We ran ωB97X-D3(BJ) on the saddle point for the gas-phase Al(CH3)2Cl + Si2H6 → AlH(CH3)Cl + CH3SiH2SiH3 ligand-exchange reaction (along the singlet reaction coordinate) and found that its length of the breaking Al–C bond is 2.06 Å, its Mayer bond order of the breaking Al–C bond is 0.66, its length of the breaking Si–H bond is 1.71 Å, its Mayer bond order of the breaking Si–H bond is 0.41, its length of the developing aluminum–hydrogen bond is 1.65 Å and its Mayer bond order (MBO) of the Al–H bond being formed is 0.48.